dissociation step *CCHCHCCHCC → *CCHCHC + *CHCC on the (110) facet of Mo
functional: r²SCAN+rVV10//rev-vdW-DF2
remark: the same calculation in rev-vdW-DF2 missed its lab check
energy barrier for the surface reaction from the adsorbed initial state: 1.11 eV

dissociation of adsorbed Al(N(CH3)2) into adsorbed Al and adsorbed N(CH3)2 on the Al-terminated Al3Ta(110) surface
functional: RPBE//rev-vdW-DF2
energy barrier for the surface reaction from the adsorbed initial state: 0.26 eV

reaction cyclo[CH(SiCl3)CHCHCHCH]* → (Cp)* + SiCl3* on Ni/Si-terminated NiSi(111)
functional: rev-vdW-DF2
remark: this method missed its lab check
energy barrier for the surface reaction from the adsorbed initial state: 1.27 eV
transition-state level on the energy profile, with the gas-phase reactant as zero: -0.67 eV

the reaction CCHCHCHC(C)CHC* → CCHC(C)CHCCHC* + H* on Ru(10-11)
functional: RPBE//rev-vdW-DF2
energy barrier for the surface reaction from the adsorbed initial state: 0.92 eV

the reaction HCl* → Cl* + H* on Si-terminated tetragonal MoSi2(112) precovered with 14.5 O per nm², 1.24 nm² cell
functional: optB88-vdW//rev-vdW-DF2
remark: the same calculation in rev-vdW-DF2 missed its lab check on clean surfaces' barriers; the surface itself rearranges; the layer has a lower arrangement that the search missed; the layer rearranges into a higher form than its reference, and a lower one may exist; may include a further rebuilding of the surface
energy barrier for the surface reaction from the adsorbed initial state: 0.50 eV

decomposition of adsorbed SiI2N(C(CH3)(NCH3))(CH3) to adsorbed N,N'-dimethylacetamidinate and adsorbed SiI2 over Si-terminated NiSi2(111), Me-amd: N,N'-dimethylacetamidinate
functional: RPBE//rev-vdW-DF2
remark: a reactant or product has no intact minimum
energy barrier for the surface reaction from the adsorbed initial state: 0.60 eV

reaction Ni(iPr-amd)* → Ni* + iPr-amd* on Al/Ni-terminated NiAl(110), iPr-amd: N,N'-diisopropylacetamidinate
functional: optB88-vdW//rev-vdW-DF2
remark: the same calculation in rev-vdW-DF2 missed its lab check
energy barrier for the surface reaction from the adsorbed initial state: 0.96 eV

the reaction WO(OH)Cl2* → WO2Cl2* + H* on Si-terminated tetragonal WSi2(112)
functional: RPBE//rev-vdW-DF2
remark: the surface itself rearranges
energy barrier for the surface reaction from the adsorbed initial state: 0.71 eV

dissociation step *Al(CH3)Cl2 → *AlCl2 + *CH3 on the (111) facet of Cu
functional: rev-vdW-DF2
remark: this method missed its lab check
energy barrier for the surface reaction from the adsorbed initial state: 0.72 eV
transition-state level on the energy profile, with the gas-phase reactant as zero: -0.48 eV

reaction Ta((CH3)3CN)(NH2)* → Ta((CH3)3CN)(NH)* + H* on N-terminated ε-TaN(10-11)
functional: rev-vdW-DF2
remark: this method missed its lab check; the barrier may be too low, as DFT didn't follow the whole path
energy barrier for the surface reaction from the adsorbed initial state: 1.13 eV

decomposition of surface-bound SiC to surface-bound carbon and silicon atoms on aluminum/iridium-terminated IrAl(110)
functional: r²SCAN+rVV10//rev-vdW-DF2
remark: the same calculation in rev-vdW-DF2 missed its lab check
energy barrier for the surface reaction from the adsorbed initial state: 0.49 eV

reaction star-C4* → CCC* + C* on Si-terminated IrSi(011) (axes b < a < c), star-C4: three bare carbon atoms around a fourth
functional: RPBE//rev-vdW-DF2
energy barrier for the surface reaction from the adsorbed initial state: 1.27 eV

AlF3* → AlF2* + F* on the Al-terminated RuAl(100) surface
functional: r²SCAN+rVV10//rev-vdW-DF2
remark: the same calculation in rev-vdW-DF2 missed its lab check
energy barrier for the surface reaction from the adsorbed initial state: 1.49 eV
transition-state level on the energy profile, with the gas-phase reactant as zero: -1.54 eV

reaction Co(CH3CH(CH3)NCHCHNC(CH3)CH3)(iPr-dad)* → Co(iPr-dad)* + CH3CH(CH3)NCHCHNC(CH3)CH3* on Al/Co-terminated CoAl(110), iPr-dad: 1,4-diisopropyl-1,4-diazabutadiene
functional: optB88-vdW//rev-vdW-DF2
remark: the same calculation in rev-vdW-DF2 missed its lab check; the program warned about an electronic state; the barrier may be far too high, as the path may not begin at the reactant's lowest pose
energy barrier for the surface reaction from the adsorbed initial state: 1.37 eV

Si2H6* → 2 SiH3* on W(110)
functional: r²SCAN+rVV10//rev-vdW-DF2
remark: the same calculation in rev-vdW-DF2 missed its lab check; an adsorbate has partly split; it probably has a faster way to split
energy barrier for the surface reaction from the adsorbed initial state: 0.76 eV

the reaction CH* → C* + H* on Si-terminated TaSi2(10-12)
functional: RPBE//rev-vdW-DF2
remark: the surface itself rearranges
energy barrier for the surface reaction from the adsorbed initial state: 1.58 eV

the reaction Ti(CH3)2* → Ti(CH2)(CH3)* + H* on N/Ti-terminated TiN(100)
functional: rev-vdW-DF2
remark: this method missed its lab check; the barrier may be too low, as DFT didn't follow the whole path; the top lies below the separated reactants or products
energy barrier for the surface reaction from the adsorbed initial state: 0.67 eV

the reaction CH3CH2C* → CH3CHC* + H* on Co(0001)
functional: r²SCAN+rVV10//rev-vdW-DF2
remark: the same calculation in rev-vdW-DF2 missed its lab check
energy barrier for the surface reaction from the adsorbed initial state: 0.57 eV

surface reaction SiBr3CH3_ads → SiBr3_ads + CH3_ads on C54 TiSi2(111), Si termination
functional: optB88-vdW//rev-vdW-DF2
remark: the same calculation in rev-vdW-DF2 missed its lab check
energy barrier for the surface reaction from the adsorbed initial state: 1.95 eV
transition-state level on the energy profile, with the gas-phase reactant as zero: 1.35 eV

CHCHCHC* → CHCHCC* + H* on the Si-terminated CoSi2(111) surface
functional: rev-vdW-DF2
remark: this method missed its lab check
energy barrier for the surface reaction from the adsorbed initial state: 1.52 eV

surface reaction CNH2_ads → CNH_ads + H_ads on RhAl(110), Al/Rh termination
functional: optB88-vdW//rev-vdW-DF2
remark: the same calculation in rev-vdW-DF2 missed its lab check; a much lower path may exist
energy barrier for the surface reaction from the adsorbed initial state: 1.35 eV

splitting of surface-bound CH3CH2C into surface-bound CH3CHC and one hydrogen adatom on the (001) face of beta-Mo2N terminated by molybdenum and nitrogen
functional: r²SCAN+rVV10//rev-vdW-DF2
remark: the same calculation in rev-vdW-DF2 missed its lab check
energy barrier for the surface reaction from the adsorbed initial state: 0.37 eV

the reaction CHCHCC(C)O* → CCHCC(C)O* + H* on Ir(211)
functional: rev-vdW-DF2
remark: this method missed its lab check
energy barrier for the surface reaction from the adsorbed initial state: 0.85 eV

decomposition of surface-bound CH3CHC(O)CHCHCHCH to surface-bound CH2CHC(O)CHCHCHCH and hydrogen adatom on Ni(111)
functional: rev-vdW-DF2
remark: this method missed its lab check; close to its periodic image, so may depend on the cell's size
energy barrier for the surface reaction from the adsorbed initial state: 0.53 eV

the reaction N2* → 2 N* on Co/Si-terminated CoSi(100) precovered with 15.4 Si per nm², 1.17 nm² cell
functional: optB88-vdW//rev-vdW-DF2
remark: the same calculation in rev-vdW-DF2 missed its lab check on clean surfaces' barriers; the surface itself rearranges
energy barrier for the surface reaction from the adsorbed initial state: 0.77 eV
activation barrier for the back reaction starting from separately adsorbed products: 3.47 eV
transition-state level on the energy profile, with the gas-phase reactant as zero: 0.60 eV

dissociation of adsorbed OH into adsorbed H and adsorbed O on Si-terminated RhSi(011) with the MnP structure (b < a < c setting)
functional: r²SCAN+rVV10//rev-vdW-DF2
remark: the same calculation in rev-vdW-DF2 missed its lab check
energy barrier for the surface reaction from the adsorbed initial state: 1.66 eV

the reaction SiH2N(CH3)2* → N(CH3)2* + SiH2* on Si-terminated TiSi(210) (axes b < c < a)
functional: r²SCAN+rVV10//rev-vdW-DF2
remark: the same calculation in rev-vdW-DF2 missed its lab check
energy barrier for the surface reaction from the adsorbed initial state: 1.00 eV

the reaction B2* → 2 B* on Ni-terminated δ-Ni2Si(100) (axes b < a < c)
functional: RPBE//rev-vdW-DF2
remark: the saddle has no imaginary mode on a rigid slab; the surface itself rearranges
energy barrier for the surface reaction from the adsorbed initial state: 0.22 eV

the reaction AlBrI2* → AlBrI* + I* on Al-terminated Al3Ti(110)
functional: optB88-vdW//rev-vdW-DF2
remark: the same calculation in rev-vdW-DF2 missed its lab check
energy barrier for the surface reaction from the adsorbed initial state: 0.03 eV
transition-state level on the energy profile, with the gas-phase reactant as zero: -2.29 eV

CHNH2* → CNH2* + H* on the Si-terminated NbSi2(10-12) surface
functional: RPBE//rev-vdW-DF2
remark: the surface itself rearranges
energy barrier for the surface reaction from the adsorbed initial state: 0.75 eV

the reaction SiBr2CH3* → SiBrCH3* + Br* on Si-terminated Mo3Si(110)
functional: RPBE//rev-vdW-DF2
energy barrier for the surface reaction from the adsorbed initial state: 0.23 eV

HCOOH* → COOH* + H* on Rh(111) precovered with 3.0 CH2CHCH2/nm², supercell area of 1.01 nm²
functional: rev-vdW-DF2
remark: this method missed its lab check on clean surfaces' barriers
energy barrier for the surface reaction from the adsorbed initial state: 0.26 eV
activation barrier for the back reaction starting from separately adsorbed products: 1.06 eV